DFT results

4H-silicon carbide, C vacancy complexed with vanadium replacing Si, 4H polytype, charge 0, spin 1/2, on the hexagonal site of C and the hexagonal site of Si, about Cs symmetry, nucleus: Si with 3 C at 1.86 to 1.90 Å, 2.79 Å from the atom with the most spin, mean of 2 alike by r²SCAN on HSE06 geometries (remark: the isotropic part lacks core polarization) -> ²⁹Si isotropic hf coupling (Axx + Ayy + Azz)/3 6.81 MHz, anisotropic ²⁹Si hyperfine constant b (A∥ = a + 2b) -4.25 MHz